1. tetragonal Na3TaSe4 (I-42m): HSE elastic constant C44 5.91 GPa, highest zone-centre vibration of the computed cell 275.8 cm⁻¹, Poisson's ratio (Hill average) 0.379, longitudinal speed of sound in a polycrystal 2.743 km/s, transverse speed of sound in a polycrystal 1.210 km/s, elastic Debye temperature 127.3 K
2. cubic ZrPtPdMg (F-43m): HSE03 elastic constant C44 55.66 GPa, Poisson's ratio (Hill average) 0.376, longitudinal speed of sound in a polycrystal 4.418 km/s, transverse speed of sound in a polycrystal 1.967 km/s, elastic Debye temperature 255.8 K
3. tetragonal Ga6P3As2Sb (P-4m2): PET-MAD-S 1.6 (machine-learned potential) elastic constant C44 54.08 GPa, Poisson's ratio (Hill average) 0.240, Vickers hardness (empirical estimate) 6.326 GPa, longitudinal speed of sound in a polycrystal 5.034 km/s, transverse speed of sound in a polycrystal 2.944 km/s, elastic Debye temperature 344.7 K
4. rhombohedral Cd2Mg5O7 (R3m): MACE-MPA-0+D3(BJ) (machine-learned potential) elastic constant C44 26.10 GPa, Poisson's ratio (Hill average) 0.353, longitudinal speed of sound in a polycrystal 6.047 km/s, transverse speed of sound in a polycrystal 2.882 km/s, elastic Debye temperature 409.3 K
5. rhombohedral Ta5Mo2 (R-3m): EAM (force field) elastic constant C44 72.27 GPa, Poisson's ratio (Hill average) 0.329, longitudinal speed of sound in a polycrystal 4.556 km/s, transverse speed of sound in a polycrystal 2.300 km/s, elastic Debye temperature 297.0 K
6. Cu2GeS3 (P31m): PET-OMat-S (machine-learned potential) elastic constant C44 18.62 GPa, Poisson's ratio (Hill average) 0.373, longitudinal speed of sound in a polycrystal 4.625 km/s, transverse speed of sound in a polycrystal 2.080 km/s, elastic Debye temperature 261.4 K [experiment: Cu2GeS3 (Cc): Debye temperature = 254 K (300 K); Cu2GeS3 (high-temperature cubic, F-43m): longitudinal speed of sound = 5.66 km/s (polycrystal, ultrasonic)]
7. CoGeSi (F-43m): DFT-LDA elastic constant C44 63.32 GPa, Poisson's ratio (Hill average) 0.347, longitudinal speed of sound in a polycrystal 5.886 km/s, transverse speed of sound in a polycrystal 2.848 km/s, elastic Debye temperature 404.0 K
8. cubic MgNiCuZn (F-43m): DFT-LDA elastic constant C44 107.2 GPa, Poisson's ratio (Hill average) 0.331
9. rhombohedral Mg2Zn5S7 (R3m): PET-OMat-S (machine-learned potential) elastic constant C44 23.32 GPa, Poisson's ratio (Hill average) 0.308, longitudinal speed of sound in a polycrystal 5.505 km/s, transverse speed of sound in a polycrystal 2.900 km/s, elastic Debye temperature 349.8 K
10. tetragonal CaTaO3 (P4/mbm): MACE-MPA-0 (machine-learned potential) elastic constant C44 42.21 GPa, highest zone-centre vibration of the computed cell 603.7 cm⁻¹, Poisson's ratio (Hill average) 0.355, longitudinal speed of sound in a polycrystal 6.169 km/s, transverse speed of sound in a polycrystal 2.926 km/s, elastic Debye temperature 420.3 K
11. trigonal Hf6C (P-31m): PET-MAD-S 1.6 (machine-learned potential) elastic constant C44 61.27 GPa, Poisson's ratio (Hill average) 0.220, longitudinal speed of sound in a polycrystal 3.907 km/s, transverse speed of sound in a polycrystal 2.341 km/s, elastic Debye temperature 282.9 K
12. tetragonal Ru2InSn (P4/mmm): PET-OMAD-S (machine-learned potential) elastic constant C44 84.37 GPa, Poisson's ratio (Hill average) 0.295, longitudinal speed of sound in a polycrystal 5.061 km/s, transverse speed of sound in a polycrystal 2.728 km/s, elastic Debye temperature 358.5 K